Calculated properties

compound  system  theory  remark  result
Ir(111) with one fcc-bound O atom per four top-layer Ir atoms (2×2 periodicity)  surface Ir atom (bonded to 9 Ir; 1.3 Å below the surface's top heavy atom; one of 4 alike)  PBEsol ΔSCF on r2SCAN+rVV10 geometries  -  Ir 4f7/2 core-level binding energy (CLBE, Fermi-level reference, aligned to one measured peak) 60.12 eV; Ir 4f7/2 chemical shift referenced to the substrate's own Ir 4f7/2 line -0.69 eV
(100) surface of Si0.5Ge0.5 with each dimer capped by OH at silicon and H at germanium, the groups alternating sides along the row  C atom (in C5H8O2; bonded to 3 H and C; one of 2 alike) of reacted acetylacetone (enol) (inserted into a surface Ge-Si bond), coverage 0.82 per nm²  r2SCAN on r2SCAN+rVV10 geometries  one random arrangement of the alloy; other products may be lower  Bader charge on C in the ground state 0.01 e; Bader charge on C in the core-hole state, including the charge of the hole -1.09 e; adsorbate Bader electron gain in the core-hole state (overstates charge transfer) 0.26; spread of the C 1s initial-state shifts across like atoms (highest minus lowest) 0.23 eV
a-GaZnO (Ga:Zn = 2:1)  Zn atom (bonded to 4 O; 2.83 Å from the defect) at interstitial H (charge +1; as a hydroxyl; nearest metals Zn at 2.3 Å, Ga at 2.4 Å, Zn at 2.6 Å, Zn at 2.8 Å and Ga at 3.1 Å)  r²SCAN  such values missed their lab check; a learned potential made the glass  ⁶⁷Zn C_Q -15.1 MHz; electric field gradient asymmetry parameter 0.64
amorphous InGaZnO4 (cooled at 270 K/ps)  O atom (bonded to 1 In and 2 Ga; 3.73 Å from the defect) at an O vacancy (charge +2; the missing O was bonded to 1 In and 2 Zn; nearest metals Zn at 1.9 Å, Zn at 2.3 Å, In at 2.4 Å, Zn at 3.3 Å and In at 3.3 Å)  LAK on r2SCAN geometries  such values missed their lab check; a learned potential made the glass  nuclear quadrupole coupling constant C_Q of ¹⁷O 3.22 MHz
amorphous Ga-Zn oxide (Ga:Zn = 1:2)  O atom (bonded to 4 Zn; 3.39 Å from the defect) at an O vacancy (charge 0; the missing O was bonded to 1 Ga and 2 Zn; nearest metals Ga at 1.5 Å, Zn at 1.6 Å, Zn at 2.0 Å, Ga at 3.1 Å and Zn at 3.6 Å)  r²SCAN  such values missed their lab check; a learned potential made the glass  nuclear quadrupole coupling constant C_Q of ¹⁷O 2.31 MHz; electric field gradient asymmetry parameter 0.09
reaction of HF2⁻(aq) with the silicon nitride model cage Si4(NH)6 that breaks the Si–N bond of SiH-NH at one corner (remaining corners terminated with H)  3 further explicit waters, etchant at 1 mol/L, associative path  ωB97M-V/SMD//B3LYP-D4  this method missed its lab check  reactant-complex free energy at 25 °C, referenced to the free reactants 28.7 kJ/mol; free energy of the Si–F bond-forming transition state TS1 relative to the isolated reactants at 25 °C 33.5 kJ/mol; ΔG(INT) vs. separated reactants (adduct, 25 °C) -26.1 kJ/mol; Gibbs free energy of the product complex relative to the separated reactants at 25 °C -90.8 kJ/mol
GaN (wurtzite), Lu content 4.17% of cation sites  stress-free, one quasi-random Ga46Lu2N48 cell, lowest unconstrained path found for polarization reversal in 48 formula units  LDA  not checked against measurements  polarization switching barrier 115.2 meV per formula unit
the reaction CHC* + O* → C2* + OH* on W(110)  -  rev-vdW-DF2  this method missed its lab check  barrier height from the separately adsorbed reactants 1.83 eV